trigonal As4TiZr3 (P3m1), neutral Zr vacancy (site 2 of 3), vs. pure elements, 32 atoms/cell; SG4 (remark: doubtful); formation energy 3.33 eV
monoclinic Mo4SSe4Te3 (Cm), neutral antisite Mo on the Te sublattice (site 1 of 3), vs. pure elements, 24 atoms/cell; DFT-LDA (remark: doubtful: it includes the strain energy of another functional's geometry); formation energy 4.50 eV
monoclinic N2ScY (C2/m), neutral Sc interstitial, vs. pure elements, 32 atoms/cell; SevenNet-l3i5+D3(BJ) (machine-learned potential); formation energy 4.80 eV
tetragonal LaPd6Sc (P4/mmm), neutral Pd vacancy (next to 8 Pd and 4 Sc), vs. pure elements, 32 atoms/cell; optB86b-vdW (remark: doubtful: it includes the strain energy of another functional's geometry); formation energy 1.96 eV